Simulation summary

α-alumina, Ir dopant on an Al site, charge -3, spin 1/2, about C1 symmetry, nucleus: O with 3 Al at 1.80 to 1.87 Å and 1 Ir at 2.25 Å, 2.25 Å from the atom with the most spin / r²SCAN on HSE06 geometries (remark: this charge is never the stable one; the sign means little, as η is near 1) / quadrupolar coupling constant χ of oxygen-17: 1.24 MHz
monoclinic ZrO2 [P21/c], Ge on Zr's site next to Si on Zr's site, charge -1, spin 1/2, about C1 symmetry, nucleus: O with 3 Zr at 2.12 to 2.19 Å, 2.57 Å from the atom with the most spin / r²SCAN on HSE06 geometries (remark: this charge is never the stable one) / quadrupolar coupling constant χ of oxygen-17: -0.62 MHz / spin density integrated over the atom's Voronoi cell: 0.096 electrons
alpha-quartz silica [P3_221], K interstitial defect next to a Zr dopant on a Si site, charge 0, spin 1/2, about C1 symmetry, nucleus: O with 1 Si at 1.58 Å and 1 Zr at 2.00 Å, 2.0 Å from the atom with the most spin / r²SCAN on HSE06 geometries (remark: this charge is never the stable one) / quadrupolar coupling constant χ of oxygen-17: -2.47 MHz / spin density integrated over the atom's Voronoi cell: 0.040 electrons
HfO2 [Pca21], F on O's site next to N on O's site, charge +1, spin 1/2, on the O site with 3 Hf at a mean 2.10 Å and the O site with 3 Hf at a mean 2.10 Å, about C1 symmetry, nucleus: O with 3 Hf at 2.03 to 2.17 Å, 2.63 Å from the atom with the most spin / r²SCAN on HSE06 geometries (remark: the electron may be partly the host's own) / quadrupolar coupling constant χ of oxygen-17: 1.71 MHz / spin density integrated over the atom's Voronoi cell: 0.051 electrons
alpha-quartz germanium dioxide, N dopant on an O site next to a N dopant on an O site, charge -1, spin 1/2, about C1 symmetry, nucleus: O with 2 Ge at 1.73 to 1.77 Å, 2.91 Å from the atom with the most spin / r²SCAN on HSE06 geometries (remark: this charge is never the stable one) / quadrupolar coupling constant χ of oxygen-17: -7.50 MHz / spin density integrated over the atom's Voronoi cell: 0.017 electrons
InGaZnO4 [P2/m], W on Ga's site, Ga and Zn ordered in rows, charge +1, spin 1, about Cs symmetry, nucleus: O with 1 Ga at 1.92 Å, 1 W at 1.93 Å and 1 Zn at 2.04 Å, 1.93 Å from the atom with the most spin, mean of 2 alike / r²SCAN on HSE06 geometries / quadrupolar coupling constant χ of oxygen-17: 5.31 MHz / spin density integrated over the atom's Voronoi cell: 0.089 electrons
bixbyite yttrium oxide, vacant Y site next to a vacant O site, charge -2, spin 1/2, on the Y site with 6 O at a mean 2.28 Å, about C1 symmetry, nucleus: O with 4 Y at 2.22 to 2.34 Å, 4.29 Å from the atom with the most spin / DD-PBE0 on HSE06 geometries (remark: the sign means little, as η is near 1) / quadrupolar coupling constant χ of oxygen-17: 0.76 MHz
HfZrO4 [Pc], Ga on Hf's site next to La on Zr's site, polar orthorhombic phase, Hf and Zr in alternate (001) planes, charge -1, spin 1/2, about C1 symmetry, nucleus: O with 1 Ga at 1.93 Å, 1 Zr at 2.10 Å, 1 O at 2.13 Å and 1 La at 2.43 Å, 2.13 Å from the atom with the most spin / DD-PBE0 on HSE06 geometries (remark: this charge is never the stable one; the sign means little, as η is near 1) / quadrupolar coupling constant χ of oxygen-17: -6.26 MHz
HfSiO4 [I41/amd], F on O's site next to Si on Hf's site, charge 0, spin 1/2, about C1 symmetry, nucleus: O with 1 Si at 1.60 Å and 1 Hf at 2.15 Å, 2.45 Å from the atom with the most spin / r²SCAN on HSE06 geometries / quadrupolar coupling constant χ of oxygen-17: 2.44 MHz / spin density integrated over the atom's Voronoi cell: 0.064 electrons
magnesium oxide (MgO), Zn dopant on a Mg site, charge +1, spin 1/2, about D2h symmetry, nucleus: O with 5 Mg at 2.09 to 2.11 Å and 1 Zn at 2.13 Å, 2.94 Å from the atom with the most spin, mean of 2 alike / r²SCAN on HSE06 geometries / quadrupolar coupling constant χ of oxygen-17: -1.63 MHz / spin density integrated over the atom's Voronoi cell: 0.020 electrons